DFT results

r²SCAN on r²SCAN+rVV10 geometries run on bare zinc-blende ZnS(110), surface S atom (bonded to 3 Zn, and to Mo of the adsorbate; 0.2 Å below the adsorbate-free surface's top heavy atom) beside intact adsorbed MoO2Cl2, adsorbed at a surface density of 0.82 × 10¹⁴ per cm² finished: Bader effective charge of sulfur in the ground state = -0.91 e, Bader charge on S in the core-hole state, including the charge of the hole = -0.60 e